Simulation summary

| Compound | Space group | System | Method | Remark | Result |
|---|---|---|---|---|---|
| tetragonal germanium dioxide | - | Rh substituting for Ge, charge +1, spin 1, about D2h symmetry, nucleus: O with 2 Ge at 1.89 to 1.95 Å and 1 Rh at 1.91 Å, 1.91 Å from the atom with the most spin, mean of 4 alike | DD-PBE0 on HSE06 geometries | - | isotropic ¹⁷O hyperfine coupling a -8.00 MHz; axial ¹⁷O hyperfine coupling b (A∥ = a + 2b) -14.0 MHz; quadrupole coupling eQVzz/h of ¹⁷O 5.37 MHz; net spin on the atom (in its Voronoi cell) 0.152 electrons |
| wet-etch step in which aqueous F⁻ breaks the Si-N bond of the SiCN cluster model SiF3-N(CH3)SiH3 | - | 3 added explicit waters, c(etchant) = 1 mol/L, along the associative path | LC-ωPBE-D3(BJ)/SMD//B3LYP-D4 | this method missed its lab check | Gibbs energy of the reactant complex relative to the separated reactants (25 °C) 39.3 kJ/mol; Gibbs energy of the first intermediate relative to the separated reactants (adduct, 25 °C) -14.3 kJ/mol; Gibbs energy of the second transition state relative to the separated reactants (Si-O forms, 25 °C) 20.7 kJ/mol; Gibbs energy of the second intermediate relative to the separated reactants (adduct, 25 °C) 13.0 kJ/mol; Gibbs energy of the third transition state relative to the separated reactants (2 H transfers, 25 °C) 17.6 kJ/mol; Gibbs energy of the third intermediate relative to the separated reactants (adduct, 25 °C) -50.2 kJ/mol |
| wurtzite gallium nitride | - | F at an interstitial site next to Sc substituting for Ga, M_tot = 1 μ_B at q = 0, M_tot = 0 μ_B at q = -1 | DD-r2SCAN | one charge is never the lowest (negative U) | transition level above valence band (0/-1) 0.77 eV; transition level below conduction band (0/-1) 2.92 eV |
| vacuum-separated ZrO2 (101) slab containing 6 cation planes and constructed from the tetragonal structure (space group P42/nmc) | - | bare, 1 La_Zr + 1 F_O per 45 Å² cell in the first subsurface cation layer, hkl on a = 3.6, b = 3.6, c = 5.2 Å | LDA on r2SCAN+rVV10 geometries | the same calculation in r2SCAN+rVV10 missed its lab check | segregation energy from the film's middle (negative if favorable) -0.509 eV per La |
| 2H-MoS2 (P63/mmc) with Tc on 4.17% of the Mo sites (7.7×10²⁰ cm⁻³) | - | bulk layered crystal, periodic array of neutral dopants, at the undoped r2SCAN+rVV10 lattice, site symmetry mm2, no spin-orbit coupling | TASK on r2SCAN+rVV10 geometries | not checked against measurements; another form is close in energy, and other methods may prefer it | energy of the conduction valley at K relative to the valley between Γ and K (undoped host) -0.071 eV; change on doping in the energy of the conduction valley at K relative to the valley between Γ and K -0.082 eV |
| a-In-Ga-O (cation ratio In:Ga = 1:2) | - | Ga atom (neighbours O at 1.89, 1.90, 1.96 and 2.02 Å; H at 1.69 Å; nearest metal In at 3.09 Å; 1.69 Å from the defect) at interstitial H (charge -1; as H on metal; nearest metals Ga at 1.7 Å, In at 1.9 Å, Ga at 3.1 Å, Ga at 3.2 Å and In at 3.2 Å) | LAK ΔSCF on r2SCAN geometries | not checked against measurements; a learned potential made the glass; usually not the lowest form at this charge; includes a lasting rearrangement of the glass; without the cell's charged background, about 0.2 eV higher per unit of positive charge | core-level Ga 2p binding-energy shift (relative to its element's mean in the defect-free film) 0.14 eV |
| amorphous In-Ga-Zn oxide (In:Ga:Zn = 5:1:3) | - | O atom (bonded to 4 In; 3.17 Å from the defect) at interstitial H (charge -1; as a hydroxyl; nearest metals In at 2.5 Å, In at 2.6 Å, In at 2.6 Å, Ga at 2.7 Å and Zn at 3.0 Å) | r2SCAN meta-GGA | such values missed their lab check; a learned potential made the glass; it may ionize in a larger cell; metals trap two of the electrons, and in HSE06 such forms are almost never as stable as charge +1 | quadrupole coupling C_Q of ¹⁷O -2.92 MHz; field-gradient asymmetry η 0.27 |
| Al(CH3)2Cl adsorbed on Al-terminated γ-TiAl(110) precovered with 4.4 N(CH3)2 per nm² | - | 1.37 nm² cell | r2SCAN+rVV10//rev-vdW-DF2 | the same calculation in rev-vdW-DF2 missed its lab check on clean surfaces; the slab's lower magnetic state isn't used | adsorption energy (negative if bound) -0.57 eV |
| O_i near the a-HfO2/a-Al2O3 interface | - | charge-dependent bonding (+2: 2 Al + 1 O, -2: 4 Al), 1.8 Å within a-HfO2 from interface 1 | HISS | one site in one model; the defect moves or rebonds away from this site; not converged with the cell's size; its depth differs with its charge; the same calculation in HSE06 missed its lab check | effective correlation energy U (charge 0) 2.32 eV; effective correlation energy U (charge -1) -1.60 eV |
| the gas-phase protolysis MgCp2 + HCOOH → Mg(HCOO)Cp + CpH | - | - | transition-state theory with Eckart tunneling on PW6B95-D3(BJ)//ωB97X-D3(BJ) | the same calculation in ωB97M-V missed its lab check on rates; overstated, as the saddle lies below the reactants | log10 of the rate constant in cm³ molecule⁻¹ s⁻¹ (100 °C, high-pressure limit) -12.2; log10 of the rate constant in cm³ molecule⁻¹ s⁻¹ (200 °C, high-pressure limit) -12.6; log10 of the rate constant in cm³ molecule⁻¹ s⁻¹ (300 °C, high-pressure limit) -12.9; log10 of the rate constant in cm³ molecule⁻¹ s⁻¹ (400 °C, high-pressure limit) -13.0 |
| unmodified aluminum (111) | - | ordered monolayer of the alkyne C8H6 (R-C≡CH → RCC* + ½ H2, R = phenyl), 4.15 × 10¹⁴ molecules/cm², 2 per cell | rev-vdW-DF2 | not checked against measurements; a thicker slab binds a little more weakly | reaction energy per molecule (from the uncoated surface and the gas, negative if favourable) -1.01 eV; reaction energy per area (from the uncoated surface and the gas, negative if favourable) -4.2 eV/nm² |
| surfaceward diffusion of C at RhSi(011) with the MnP structure (Si termination) | - | axis setting b < a < c, 1.3 C atoms nm⁻², from the most stable site in the 2.15–4.3 Å depth window to that in the 0–2.15 Å window | BEEF-vdW on rescaled rev-vdW-DF2 geometries | not checked against measurements; a whole plane shifted sideways, so it may depend on the slab's size | overall barrier (without zero-point energy) 0.93 eV |
| reactant complex of the gas-phase oxidative addition Ir(MeCp) + HBr → IrH(MeCp)Br | - | on the triplet surface | ωB97M-V//ωB97X-D3(BJ) | not checked against measurements; strong spin-orbit coupling is left out | enthalpy at 298 K relative to the separated reactants -95.7 kJ/mol |
| Zr at the Ru(0001)/Si-terminated 3C-SiC(111) coincidence interface | - | 0.76 nm² of interface per solute atom, surface cell ratio 4:3, relative rotation 30°, residual SiC strain 1.4% / 1.4% | GGA-PBEsol | the same calculation in r2SCAN missed its lab check; an idealized interface, with no sites tried inside the SiC; a lower, rearranged form on a fracture surface isn't counted | Rice-Wang change in the work of separation per solute atom (negative if embrittling) (solute on the Ru fracture surface) 0.14 eV |
| monoclinic ZrO2 | P21/c | Ru on Zr's site, charge 0, spin 1, about C1 symmetry, nucleus: Zr with 7 O at 2.05 to 2.26 Å, 3.17 Å from the atom with the most spin | r2SCAN on HSE06 geometries | not checked against measurements | quadrupole coupling eQVzz/h of ⁹¹Zr -22.2 MHz |
| Zr(CH3)2Cp2 adsorbed on Al-terminated D023-ZrAl3(110) | - | - | r2SCAN+rVV10//rev-vdW-DF2 | the same calculation in rev-vdW-DF2 missed its lab check | adsorption energy (negative if bound) -0.85 eV; formation energy (against Zr(s), CH4(g) and H2(g)) 11.28 eV |
| In-Ga-Zn oxide (amorphous, 2:1:3 metal atomic ratio) | - | O atom (bonded to 1 In and 3 Zn; 3.36 Å from the defect) at an O vacancy holding one H (charge +1; as H on metal; the missing O was bonded to 1 In and 2 Zn; nearest metals Zn at 1.8 Å, In at 2.0 Å, Zn at 2.6 Å, Zn at 3.4 Å and Zn at 3.4 Å) | LAK on r2SCAN geometries | such values missed their lab check; a learned potential made the glass | quadrupole coupling C_Q of ¹⁷O 2.58 MHz |
| Ru2Al3 | #139 | Sc substituting for Ru | optB86b-vdW on r2SCAN geometries | not checked against measurements | solution energy (against bulk Sc and bulk Ru) 1.19 eV |
| gaseous Ir(dmae) | - | name: (2-dimethylaminoethoxo)iridium | G0W0@ωB97X-D3(BJ)//ωB97X-D3(BJ) | not checked against measurements | binding energy of occupied level 13 (counted from the highest, with levels of like energy grouped) 15.0 eV; binding energy of occupied level 14 (counted from the highest, with levels of like energy grouped) 15.4 eV; binding energy of occupied level 15 (counted from the highest, with levels of like energy grouped) 16.5 eV; binding energy of occupied level 16 (counted from the highest, with levels of like energy grouped) 17.2 eV; binding energy of occupied level 17 (counted from the highest, with levels of like energy grouped) 19.7 eV; binding energy of occupied level 18 (counted from the highest, with levels of like energy grouped) 21.4 eV |
| B4 zinc oxide | - | S substituting for O next to Na substituting for Zn, charge +3, C1 but nearly Cs symmetry, local vibrational mode: the highest of 6 found about its light atoms | RPBE at r2SCAN's lattice | its lab check passed, but had no case like this; further local modes may be missing | harmonic wavenumber 752 cm-1 |
| heavily doped CdTe (F-43m) with 1.56% substitution of Cd by Al ([Al] = 2.3×10²⁰ cm⁻³) | - | regular array of uncharged dopant atoms, r2SCAN+rVV10-optimized cell of the undoped host, spin-orbit effects omitted | LAK on r2SCAN geometries | not checked against measurements | Fermi level above the conduction band edge (undoped host with as many electrons in jellium) 0.747 eV |
| amorphous Ga2O3 | - | Ga atom (neighbours O at 1.83, 1.84 and 1.91 Å; H at 1.58 Å; nearest metal Ga at 3.04 Å; 1.58 Å from the defect) at an O vacancy with one H 3.4 Å away (charge 0; as H on metal; the missing O was bonded to 3 Ga; the metals nearest to the vacant site are Ga at 2.2 Å, Ga at 2.4 Å, Ga at 2.6 Å, Ga at 3.1 Å and Ga at 3.3 Å) | HSE06 on r2SCAN geometries | not checked against measurements; a learned potential made the glass; this method's Ga and In couplings were 30 to 70% too small in two measured radicals; the isotropic part lacks core polarization; this form is never the stable one in HSE06 | isotropic ⁶⁹Ga hyperfine coupling 7.4 MHz; principal ⁶⁹Ga hyperfine value (smallest in size) 2.3 MHz; principal ⁶⁹Ga hyperfine value (middle in size) 2.5 MHz; principal ⁶⁹Ga hyperfine value (largest in size) 17.6 MHz |
| antiferrodistortive strontium titanate | - | O monovacancy next to Al substituting for Ti, charge +2, spin 1/2, on the O site with 4 Sr and 2 Ti at a mean 2.49 Å, about C1 symmetry, nucleus: O with 2 Ti at 1.93 to 2.00 Å and 3 Sr at 2.60 to 2.81 Å, 2.89 Å from the atom with the most spin, mean of 2 alike | HSE06 hybrid DFT | some of the distortion may be the host's own | isotropic ¹⁷O hyperfine coupling a -4.72 MHz; axial ¹⁷O hyperfine coupling b (A∥ = a + 2b) -3.92 MHz; quadrupole coupling eQVzz/h of ¹⁷O -1.36 MHz; field-gradient asymmetry η 0.62; net spin on the atom (in its Voronoi cell) 0.022 electrons; net s spin on the atom (in its PAW sphere) 0.001 electrons |
| In-Ga-Zn oxide (amorphous, 1:4:1 metal atomic ratio) | - | H atom (neighbours Ga at 1.55 Å (which has 3 O), Ga at 2.16 Å (5 O); nearest O at 2.58 and 2.63 Å) at an O vacancy holding one H (charge +1; as H on metal; the missing O was bonded to 1 In and 3 Ga; nearest metals Ga at 1.9 Å, Ga at 2.1 Å, Ga at 2.5 Å, In at 2.5 Å and Ga at 3.2 Å) | r2SCAN meta-GGA | such values missed their lab check, which had only other elements; a learned potential made the glass | quadrupole coupling C_Q of ²H 0.088 MHz; field-gradient asymmetry η 0.06 |